Calculated properties

interstitial F at the NiGe(101)/Ge(111) interface (1.79×10¹⁴ per cm²) was studied in HSE06 (remark: another sort of site lies lower; an idealized interface; the same calculation in r2SCAN failed its lab check), where its electron Schottky barrier height equals 0.63 eV and its p-type Schottky barrier height equals 0.12 eV.
Within r²SCAN+rVV10, the L12 NbIr$_{3}$(100)/monoclinic Ni$_{3}$Sn$_{4}$(001) interface is found to have an interfacial work of separation of 3.75 J/m2, a minimum interfacial distance of 2.38 Å and a contact potential difference (CPD) of 0.59 eV.
the bcc Ta(100)/cubic MgTe$_{2}$(100) interface was studied in r²SCAN+rVV10 (remark: this method failed a lab check: work of separation), where its interfacial work of separation equals 2.81 J/m2.
I-42d CuGaTe2(103) on I-42d CuInSe2(103), fit 2 was studied in r²SCAN+rVV10, where its interfacial work of separation equals 1.41 J/m2, its minimum distance across the interface equals 2.38 Å and its interface dipole energy equals -0.37 eV.